First-principles data

one adsorbed Ru atom on an Ir(100) substrate
functional: transition-state theory on r2SCAN+rVV10
remark: this method missed its lab check on barriers; the prefactor is assumed, and may be tenfold off
rate per path of exchange with a surface atom (25 °C): 0.00026 s⁻¹
rate per path of exchange with a surface atom (100 °C): 0.43 s⁻¹
rate per path of exchange with a surface atom (250 °C): 2100 s⁻¹
rate per path of exchange with a surface atom (400 °C): 230000 s⁻¹

isolated Mo adatom on 2 ML of pseudomorphic Ru on Cu(111)
functional: transition-state theory on r2SCAN+rVV10
remark: not checked against measurements; the adatom is partly embedded, or the surface buckles under it; probably depends on the cell's size; the slab's magnetism may be an artefact; the added element's arrangement is assumed; the prefactor is assumed, and may be tenfold off
rate per path of exchange with a surface atom (25 °C): 2.8e-08 s⁻¹
rate per path of exchange with a surface atom (100 °C): 0.00043 s⁻¹
rate per path of exchange with a surface atom (250 °C): 27 s⁻¹
rate per path of exchange with a surface atom (400 °C): 14000 s⁻¹

a single Mo adatom on two layers of pseudomorphic Ag on Mo(110)
functional: transition-state theory on PBEsol with r2SCAN+rVV10's prefactor
remark: not checked against measurements; the added element's arrangement is assumed; the prefactor is assumed, and may be tenfold off
rate per path of exchange with a surface atom (25 °C): 0.022 s⁻¹
rate per path of exchange with a surface atom (100 °C): 14 s⁻¹
rate per path of exchange with a surface atom (250 °C): 23000 s⁻¹
rate per path of exchange with a surface atom (400 °C): 1.4e+06 s⁻¹

single Mo adatom on W(110) with Ag in a quarter of its top layer
functional: transition-state theory on PBEsol with r2SCAN+rVV10's prefactor
remark: not checked against measurements; the added element's arrangement is assumed; the prefactor is assumed, and may be tenfold off
rate per path of exchange with a surface atom (25 °C): 5e-17 s⁻¹
rate per path of exchange with a surface atom (100 °C): 3.6e-11 s⁻¹
rate per path of exchange with a surface atom (250 °C): 0.00017 s⁻¹
rate per path of exchange with a surface atom (400 °C): 0.86 s⁻¹

a single Ru adatom on Ag(100)
functional: transition-state theory on r2SCAN+rVV10
remark: this method missed its lab check on barriers; the prefactor is assumed, and may be tenfold off
rate per path of exchange with a surface atom (25 °C): 11000 s⁻¹
rate per path of exchange with a surface atom (100 °C): 580000 s⁻¹
rate per path of exchange with a surface atom (250 °C): 5.3e+07 s⁻¹
rate per path of exchange with a surface atom (400 °C): 6.6e+08 s⁻¹

single Ru adatom on Co(0001) with Ag in a quarter of its top layer
functional: transition-state theory on RPBE
remark: not checked against measurements; the added element's arrangement is assumed; the prefactor is assumed, and may be tenfold off
rate per path of exchange with a surface atom (25 °C): 9.6e-09 s⁻¹
rate per path of exchange with a surface atom (100 °C): 0.00013 s⁻¹
rate per path of exchange with a surface atom (250 °C): 6.4 s⁻¹
rate per path of exchange with a surface atom (400 °C): 2600 s⁻¹

single Cu adatom on Ta(110) with Si in a quarter of its top layer
functional: transition-state theory on r2SCAN+rVV10
remark: not checked against measurements; the added element's arrangement is assumed; the prefactor is assumed, and may be tenfold off
rate per path of exchange with a surface atom (25 °C): 1.9 s⁻¹
rate per path of exchange with a surface atom (100 °C): 580 s⁻¹
rate per path of exchange with a surface atom (250 °C): 380000 s⁻¹
rate per path of exchange with a surface atom (400 °C): 1.4e+07 s⁻¹

isolated Mo adatom on 2 ML of pseudomorphic Ag on Ru(0001)
functional: transition-state theory on RPBE
remark: not checked against measurements; a lower route may have been missed; a lower site may have been missed; the adatom is metastable, as it's lower once it enters or rearranges the surface; the added element's arrangement is assumed; the prefactor is assumed, and may be tenfold off
rate per path of exchange with a surface atom (25 °C): 1.2e+10 s⁻¹
rate per path of exchange with a surface atom (100 °C): 5.2e+10 s⁻¹
rate per path of exchange with a surface atom (250 °C): 3.1e+11 s⁻¹

one adsorbed Ta atom on an Al(111) substrate
functional: transition-state theory on r2SCAN+rVV10
remark: this method missed its lab check on barriers; a lower route may have been missed; the prefactor is assumed, and may be tenfold off
rate per path of exchange with a surface atom (25 °C): 98 s⁻¹
rate per path of exchange with a surface atom (100 °C): 18000 s⁻¹
rate per path of exchange with a surface atom (250 °C): 7.6e+06 s⁻¹
rate per path of exchange with a surface atom (400 °C): 2.3e+08 s⁻¹

isolated Rh adatom on Rh(111) with 0.25 ML of Si substituted into the surface layer
functional: transition-state theory on PBEsol
remark: not checked against measurements; the added element's arrangement is assumed; the prefactor is assumed, and may be tenfold off
rate per path of exchange with a surface atom (25 °C): 2.5e-07 s⁻¹
rate per path of exchange with a surface atom (100 °C): 0.0017 s⁻¹
rate per path of exchange with a surface atom (250 °C): 40 s⁻¹
rate per path of exchange with a surface atom (400 °C): 11000 s⁻¹

one adsorbed Mo atom on an Pt(100) substrate
functional: transition-state theory on PBEsol with r2SCAN+rVV10's prefactor
remark: the same calculation in r2SCAN+rVV10 missed its lab check on barriers; the adatom is metastable, as it's lower once it enters or rearranges the surface; the prefactor is assumed, and may be tenfold off
rate per path of exchange with a surface atom (25 °C): 1.2e+11 s⁻¹
rate per path of exchange with a surface atom (100 °C): 2.5e+11 s⁻¹